{"compound": "ScVO4", "space_group": "P21", "method": "r²SCAN", "shear modulus G [GPa]": 69, "Young's modulus of elasticity [GPa]": 179}
{"compound": "SiB2O5", "space_group": "C2221", "system": "no spin", "method": "r²SCAN+rVV10", "shear modulus G [GPa]": 18.7, "Young's modulus of elasticity [GPa]": 45.3}
{"compound": "Zr2MoN3", "space_group": "Cmcm", "method": "r²SCAN", "shear modulus G [GPa]": 171, "Young's modulus of elasticity [GPa]": 429}
{"compound": "Li3Ca2SbO6", "space_group": "C2/m", "method": "r²SCAN", "shear modulus G [GPa]": 46, "Young's modulus of elasticity [GPa]": 116}
{"compound": "Ti2Fe3Sb", "space_group": "P-3m1", "method": "r²SCAN", "shear modulus G [GPa]": 58, "Young's modulus of elasticity [GPa]": 145}
{"compound": "Zr2(CN2)N2", "space_group": "P2_1/c", "method": "r²SCAN", "shear modulus G [GPa]": 62, "Young's modulus of elasticity [GPa]": 158}
{"compound": "LiTiO2", "space_group": "I4_1/amd", "method": "r²SCAN", "shear modulus G [GPa]": 126, "Young's modulus of elasticity [GPa]": 304}
{"compound": "V3WFe8Ga4", "space_group": "Pm-3m", "method": "r²SCAN", "shear modulus G [GPa]": 99, "Young's modulus of elasticity [GPa]": 247}